Crystal, Space group, Case, Functional, Remark, Result
CsClF, I4/mmm, "(110) face, 12.0 Å thin film", SOGGA, -, electron affinity 2.6 eV
Ca₂Au₉Sn, C2/m, "Pd on the Au site (6-fold site), 1/27 substitution", optB88-vdW, -, electronic density of states near the Fermi level (within about 0.4 eV) 0.354 states/eV per atom
Ca₂Ir₄Ga₃Sn, P-4m2, "neutral Ga self-interstitial, 30-atom simulation cell, with respect to the elemental phases", TM, doubtful: it includes the strain energy of another functional's geometry, formation energy 0.5 eV
Pt₇Ni₂, P-31m, -, HSE06, doubtful: it includes the strain energy of another functional's geometry, formation energy from the elements -0.3 eV per atom
Bi2STeCl2, P3m1, "O substituting for Cl (site 1 of 2), 1 in 8", r²SCAN+D3(BJ), -, substitutional energy 1.2 eV
SiAsS, P-1, "nanosheet, layer number N = 1", HSE06+D3, -, calculated smallest direct gap 3.092 eV; orientationally averaged effective hole mass (harmonic average) 1.595 mₑ
MgZn₂O₃, P-3m1, "(11-20) face, 6.0 Å thin film", OFR2, doubtful: it includes the strain energy of another functional's geometry, surface energy γ 1.8 J m⁻²
PdSeICl, P-1, "sheet, 1 layer", r²SCAN+rVV10, -, cleavage energy 0.3 J m⁻²
IrBiP, P21/c, "(001) surface, 8.8 Å film", vdW-DF3-opt1, -, WF 4.7 eV
LiTlCl₄, C2/m, "nanosheet, 3 ML", MACE-MPA-0+D3(BJ) (machine-learned potential), -, cleavage energy 0.2 J m⁻²
BaMo6Te6, P-6, "neutral Te-on-Mo antisite (site 1 of 2), 26-atom cell, from the pure elements", optB88-vdW, doubtful: it includes the strain energy of another functional's geometry, formation energy 3.0 eV
PtPd, P-6m2, "(11-20) surface, 12.2 Å film", r²SCAN+SOC, doubtful: it includes the strain energy of another functional's geometry, surface energy γ 1.9 J m⁻²